| Formula | Symmetry | System | Functional | E_form [eV] |
|---|---|---|---|---|
| Fe6Ga2B | P31m | neutral Fe-on-Ga antisite, 27-atom cell, from the pure elements | r2SCAN | 0.9 |
| Rb3As2 | C2/c | neutral Rb vacancy (14-fold site), 30-atom cell, As-rich | PBEsol | 0.3 |